PBEsol run on monoclinic CaLaY2Te4 (P2/m) finished: frequency of the lowest Γ-point optical mode (negative values denote imaginary frequencies) = 33.08 1/cm
PBEsol run on tetragonal Cs2KHfOF5 (I4mm) finished: frequency of the lowest Γ-point optical mode (negative values denote imaginary frequencies) = -28.47 1/cm
PBEsol run on rhombohedral CdMg3S3Te (R3m) finished: frequency of the lowest Γ-point optical mode (negative values denote imaginary frequencies) = 59.53 1/cm
PBEsol run on trigonal Cs2PtC6N6 (P-31m) finished: frequency of the lowest Γ-point optical mode (negative values denote imaginary frequencies) = 10.34 1/cm, ⟨ε∞⟩ = 2.239, long-wavelength index of refraction (isotropic average) = 1.496, optical anisotropy Δn (ne − no) = 0.006; vs expt.: Cs2PtC6N6 (phase not stated): refractive index = 1.597 (single crystal, middle principal value)